Q: What does one-shot HSE06 on r²SCAN+rVV10 orbitals and geometries give for a freestanding (100)-oriented antipolar Pbca HfO2 thin film with a thickness of 6 cation layers (hkl in the 10.0 × 5.2 × 5.0 Å cell setting, NH-for-O substitution at 2 per 26 Å² on each face) (remark: this method missed its lab check; sensitive to the arrangement of H; the k-mesh can miss a band edge)?
A: The ionisation energy (from the bulk band edge, mean of both faces) is 7.10 eV.

Task: estimate the r²SCAN+rVV10 result for a freestanding (0001)-oriented film of wurtzite GaN (P63mc, 6 cation layers thick) ((2×2) cell, F⁻(ads) on the + face, H⁺(ads) on the − face, 3 of each per 35 Å²) (remark: the same calculation in HSE06 missed its lab check; sensitive to the arrangement of H; the k-mesh can miss a band edge).
Answer: ionisation energy (from the bulk band edge, polarization's positive face) 7.64 eV and ionisation energy (from the bulk band edge, polarization's negative face) 4.27 eV

Task: estimate the one-shot HSE06 on r²SCAN+rVV10 orbitals and geometries result for a free-standing (111) film of 5 cation layers cut from cubic (Fm-3m) ZrO2 (in-plane lattice relaxed, with areas as cut, bare, held to its symmetry) (remark: this method missed its lab check; keeps its phase only while its symmetry is held; the k-mesh can miss a band edge).
Answer: ionisation energy (from the bulk band edge, mean of both faces) 7.95 eV

Q: What does one-shot HSE06 on r²SCAN+rVV10 orbitals and geometries give for an unsupported 3-cation-layer slab model of the brookite TiO2 (111) surface (bare slab, Miller indices for a 9.2 × 5.4 × 5.1 Å cell) (remark: this method missed its lab check; the k-mesh can miss a band edge)?
A: The ionisation energy (from the bulk band edge, mean of both faces) is 8.15 eV.

Q: What does r²SCAN+rVV10 give for a freestanding Hf0.5Zr0.5O2 membrane with (111) faces and 5 cation layers, derived from the polar oIII polymorph (Pca2_1) (bare faces, alternately stacked Hf and Zr planes, polar direction parallel to c) (remark: not checked against measurements; the k-mesh can miss a band edge)?
A: The ionisation energy (polarization's positive face) is 5.31 eV, the ionisation energy (polarization's negative face) is 7.21 eV, the electron affinity (polarization's positive face) is 2.50 eV, the electron affinity (polarization's negative face) is 4.40 eV and the theoretical band gap (counting any surface states) is 2.8 eV.

Task: estimate the r²SCAN+rVV10 result for an unsupported (-201) thin film of β-phase (C2/m) Ga2O3 with a thickness of 6 cation layers (Miller indices referred to a 12.2 × 3.0 × 5.8 Å cell, 2×1 surface cell, 2 HF adsorbed per 45 Å² cell on each surface) (remark: the same calculation in HSE06 missed its lab check; sensitive to the arrangement of H; the k-mesh can miss a band edge).
Answer: ionisation energy (from the bulk band edge, mean of both faces) 7.08 eV

Task: estimate the r²SCAN+rVV10 result for an unsupported ultrathin film of alpha-phase Al2O3 (corundum, R-3c) consisting of 8 cation layers parallel to (01-12) (Miller indices referred to a 4.8 × 4.8 × 13.0 Å cell, 1 H2O adsorbed per 24 Å² surface cell on each side) (remark: not checked against measurements; sensitive to the arrangement of H; the k-mesh can miss a band edge).
Answer: ionisation energy (mean of both faces) 6.56 eV, electron affinity (mean of both faces) 1.31 eV and theoretical band gap (counting any surface states) 5.2 eV

Task: estimate the one-shot HSE06 on r²SCAN+rVV10 orbitals and geometries result for a free-standing (0001) film of 7 cation layers cut from α (corundum, R-3c) Al2O3 (indexed on a 4.8 × 4.8 × 13.0 Å cell, 2×2 cell, bare, doped with 1 Y for Al per 78 Å² cell, dopants in the second cation layer) (remark: not checked against measurements; the k-mesh can miss a band edge).
Answer: ionisation energy (face near the dopants) 7.17 eV, ionisation energy (far face) 7.36 eV, electron affinity (face near the dopants) 1.25 eV, electron affinity (far face) 1.45 eV and theoretical band gap (counting any surface states) 5.9 eV

Q: What does one-shot HSE06 on r²SCAN+rVV10 orbitals and geometries give for a cubic ZnO (110) slab model (rock salt, Fm-3m, 16 cation layers, no substrate) (zero adsorbate coverage) (remark: not checked against measurements; the k-mesh can miss a band edge)?
A: The ionisation energy (mean of both faces) is 6.29 eV, the electron affinity (mean of both faces) is 4.41 eV and the theoretical band gap (counting any surface states) is 1.9 eV.

Task: estimate the one-shot HSE06 on r²SCAN+rVV10 orbitals and geometries result for a free-standing (001) film of 6 cation layers cut from polar orthorhombic (Pca21) Hf0.5Zr0.5O2 (polar axis c, Hf and Zr in alternate planes, 1×2 cell, with 2 × (OH⁻ added on the positive face and H⁺ added on the negative face), doped with 1 Sr for Hf and 1 O vacancy per 53 Å² cell, dopants in the outermost cation layer at the polarization's positive face) (remark: not checked against measurements; includes a lasting rearrangement of the host; sensitive to the arrangement of H; the k-mesh can miss a band edge).
Answer: ionisation energy (polarization's positive face) 7.82 eV, ionisation energy (polarization's negative face) 6.29 eV, electron affinity (polarization's positive face) 2.84 eV, electron affinity (polarization's negative face) 1.32 eV and theoretical band gap (counting any surface states) 5.0 eV

Task: estimate the r²SCAN+rVV10 result for a free-standing (0001) film of 6 cation layers cut from layered hexagonal (P63/mmc) AlN (indexed on a 3.3 × 3.3 × 4.1 Å cell, bare) (remark: the same calculation in HSE06 missed its lab check; the k-mesh can miss a band edge).
Answer: ionisation energy (from the bulk band edge, mean of both faces) 5.03 eV

Task: estimate the one-shot HSE06 on r²SCAN+rVV10 orbitals and geometries result for a cubic MgO (110) slab model (rock salt, Fm-3m, 10 cation layers, no substrate) (2×2 cell, with 1 × (3 O replaced by 2 N) on each face per 50 Å² cell) (remark: not checked against measurements; the k-mesh can miss a band edge).
Answer: ionisation energy (mean of both faces) 5.14 eV, electron affinity (mean of both faces) 2.43 eV and theoretical band gap (counting any surface states) 2.7 eV

Task: estimate the one-shot HSE06 on r²SCAN+rVV10 orbitals and geometries result for a freestanding (-111)-oriented monoclinic Hf0.5Zr0.5O2 (P21/c) thin film with a thickness of 6 cation layers (Hf and Zr in alternate planes, bare, doped with 2 La for Hf and 1 O vacancy per 44 Å² cell, dopants in the outermost cation layer) (remark: not checked against measurements; the k-mesh can miss a band edge).
Answer: ionisation energy (face near the dopants) 5.98 eV, ionisation energy (far face) 7.59 eV, electron affinity (face near the dopants) 1.05 eV, electron affinity (far face) 2.66 eV and theoretical band gap (counting any surface states) 4.9 eV

Q: What does r²SCAN+rVV10 give for a freestanding HfO2 membrane with (001) faces and 6 cation layers, derived from the polar oIII polymorph (Pca2_1) (polar c axis, 1×2 cell, 2 OH⁻ on the P+ face, 2 H⁺ on the P− face and 1 Si_Hf per 52 Å², Si in the P+ surface cation layer) (remark: not checked against measurements; sensitive to the arrangement of H; the k-mesh can miss a band edge)?
A: The ionisation energy (polarization's positive face) is 6.64 eV, the ionisation energy (polarization's negative face) is 5.80 eV, the electron affinity (polarization's positive face) is 2.48 eV, the electron affinity (polarization's negative face) is 1.64 eV and the theoretical band gap (counting any surface states) is 4.2 eV.